Computed values

Within r2SCAN+rVV10, the reaction Sn-O-H* + SiCl4 → Sn-O-SiCl3* + HCl (next cycle's ligand exchange; following O-H* + SnCl4 → O-SnCl3* + HCl and then O-SnCl3* + H2O → O-SnCl2(OH)* + HCl and then O-SnCl2(OH)* + H2O → O-SnCl(OH)2* + HCl and then O-SnCl(OH)2* + H2O → O-Sn(OH)3* + HCl; the grafted Sn is bonded to one O and one OH of the surface) on α-cristobalite SiO2(101) slab with 4.9 single Si–OH groups per square nanometer of surface (cell area 1.63 nm²) (remark: the starting surface has a lower form) is found to have a TS bond length of the new H-Cl bond of 1.92 Å, a TS bond length of the new Si-O bond of 1.71 Å, a saddle-point distance R(O···H) of the bond broken in the reaction of 1.02 Å and a saddle-point distance R(Si···Cl) of the bond broken in the reaction of 2.59 Å.